Computed values

crystal & space group & case & functional & remark & result \\
\hline
W$_{3}$SiO$_{8}$ & No. 71 & - & DFT (r2SCAN) & doubtful: the cell and its end members may not have kept one structure & energy of mixing from SiO2 and WO2 in the P42/mnm structure 65.16 meV/atom \\
V2Ru & I4/mmm & neutral B interstitial, 27-atom cell & r2SCAN+D3(BJ)-ATM & - & density of states within about 0.4 eV of the Fermi level 0.795 states/eV per atom \\
(100)-oriented SrCu$_{3}$Ge$_{2}$ surface & No. 12 & t$_{film}$ = 7.1 Å & r2SCAN+D3(BJ)+SOC & - & work function 3.71 eV \\
Cs$_{2}$AgVS$_{4}$ & No. 70 & titanium replacing vanadium, site fraction 1/4 & DFT-PBEsol & - & largest spin moment on one atom 0.080 μB \\
SrMgAu$_{2}$Ge$_{2}$ & No. 12 & lithium replacing gold, site fraction 1/8 & DFT (r2SCAN) & doubtful & substitution energy 0.31 eV \\
calcium metasilicate-walstromite & - & tantalum replacing calcium (site 2 of 3), site fraction 1/6 & DFT (LDA) & - & net spin moment of the cell 3 μB; largest spin moment on one atom 2.074 μB \\
La$_{2}$Pt$_{2}$Au & No. 127 & neutral interstitial hydrogen, periodic cell with 30 atoms & DFT (r2SCAN) & - & largest shift of a host atom 0.100 Å \\
Rb$_{6}$AlSb$_{3}$ & No. 11 & silicon replacing aluminum, site fraction 1/4 & DFT (r2SCAN) & doubtful: the moment doesn't fit the electron count, so bands are partly filled on this k-mesh & net spin moment of the cell 0.750 μB; largest spin moment on one atom 0.194 μB \\
ZnVF$_{5}$ & No. 15 & neutral zinc self-interstitial, periodic cell with 28 atoms & DFT (r2SCAN) & - & calculated widest gap near the Fermi level 1.171 eV; calculated gap between filled and empty levels 0.023 eV \\
NbSc2NaN4 & Fmm2 & - & hybrid DFT (HSE06) & - & volume 11.5 Å³ per atom \\
ZrPtIn$_{5}$ & No. 123 & neutral missing indium atom (11-fold site), 28-atom supercell, elemental reference states & DFT (r2SCAN) & - & formation energy 0.20 eV \\
BiSb$_{7}$O$_{14}$ & No. 1 & - & TPSS & - & electron effective mass 0.88 electron masses \\
(100)-oriented Al$_{2}$BP$_{2}$As surface & No. 119 & t$_{film}$ = 7.3 Å & PBEsol+D3 & - & ionization energy 4.86 eV \\
Ba$_{2}$AuO$_{2}$Br & No. 166 & tellurium replacing bromine, site fraction 1/4 & SevenNet-0 (machine-learned potential) & - & substitution energy 2.17 eV \\
alpha-tungsten(VI) oxide & No. 129 & iridium replacing tungsten, site fraction 1/8 & DFT (LDA) & doubtful: the moment doesn't fit the electron count, so bands are partly filled on this k-mesh & net spin moment of the cell 1.444 μB; largest spin moment on one atom 0.524 μB \\
Ti$_{3}$TaIn$_{2}$C$_{2}$ & No. 156 & tungsten replacing tantalum, site fraction 1/4 & DFT-PBEsol & - & substitution energy 0.84 eV \\
Pb$_{2}$CdSTe$_{2}$ & No. 164 & neutral antisite tellurium on the cadmium sublattice, periodic cell with 24 atoms & DFT-PBEsol & doubtful: the moment doesn't fit the electron count, so bands are partly filled on this k-mesh & net spin moment of the cell 0.533 μB; largest spin moment on one atom 0.087 μB \\
BaSrCu$_{2}$O$_{3}$ & No. 2 & - & DFT (r2SCAN) & - & electron effective mass 0.85 electron masses \\
RuNi3Si8 & Fmmm & neutral Si vacancy (site 1 of 2), 24-atom cell, from the pure elements & DFT (LDA) & doubtful: it includes the strain energy of another functional's geometry & formation energy 2.26 eV \\
Ta$_{5}$Ru & No. 65 & - & WC & - & calculated band gap 0.00 eV \\
(100)-oriented LuCu$_{2}$Si$_{2}$ surface & No. 139 & t$_{film}$ = 3.9 Å & DFT (r2SCAN) & - & work function 4.16 eV \\
Rh3Cu7 & C2/m & (110) surface, 7.0 Å film & DFT (r2SCAN) & - & work function 4.72 eV \\
Mn2RuC6N6 & P-31m & - & DFT (r2SCAN) & - & largest spin moment on one atom 4.393 μB \\
MgHgZnCdS$_{4}$ & No. 6 & - & DFT (r2SCAN) & - & electron effective mass 0.16 electron masses \\
full-Heusler Co$_{2}$FeAl & - & silver replacing cobalt, site fraction 1/16 & hybrid DFT (HSE06) & - & density of states within about 0.4 eV of the Fermi level 0.195 states/eV per atom; spin polarisation near the Fermi level 39.51 %; net spin moment of the cell 42 μB; largest spin moment on one atom 3.215 μB \\
MgCd$_{5}$Se$_{2}$Te$_{4}$ & No. 156 & antimony replacing tellurium (site 3 of 4), site fraction 1/12 & DFT-PBEsol & doubtful: the moment doesn't fit the electron count, so bands are partly filled on this k-mesh & net spin moment of the cell 0.555 μB; largest spin moment on one atom 0.134 μB \\
TaPtNiCu & No. 119 & - & DFT (r2SCAN) & - & volume 13.7 Å³ per atom \\
Ga$_{4}$AlAsSb$_{4}$ & No. 8 & - & DFT (r2SCAN) & - & lattice constant a 7.418 Å; lattice constant b 4.286 Å; lattice constant c 17.66 Å; density 5.185 g/cm³; mean distance to the nearest neighbour 2.596 Å; mean distance from As to its 4 nearest neighbours 2.547 Å \\
(100)-oriented Cs$_{2}$ReFBr$_{5}$ surface & No. 107 & t$_{film}$ = 14.9 Å & HISS & not the ground state & electron affinity 3.78 eV \\
(10$\bar{1}$1)-oriented Mg$_{4}$YCu$_{2}$ surface & No. 166 & t$_{film}$ = 4.1 Å & DFT-PBEsol & - & density of states within about 0.2 eV of the Fermi level 0.675 states/eV per atom \\
BiSbGa$_{2}$O$_{6}$ & No. 8 & - & hybrid DFT (HSE06) & - & mean distance from Bi to its 5 nearest neighbours 2.347 Å; mean distance from Sb to its 5 nearest neighbours 2.274 Å \\
TiS2I2 & - & Sb substituting for S (site 1 of 2) in a sheet, 1 in 12 & hybrid DFT (HSE06) & doubtful & electron affinity 4.78 eV \\